First-principles data

Compound & Space group & System & Method & Density of states within about 0.4 eV of the Fermi level [states/eV per atom] \\
\hline
Ga9In2Ag & P4/mmm & neutral V_Ga (site 2 of 4), supercell of 24 atoms & HISS & 0.335 \\
Sc5Ge2Te2 & Cmce & neutral Te vacancy, 36-atom cell & LDA & 0.916 \\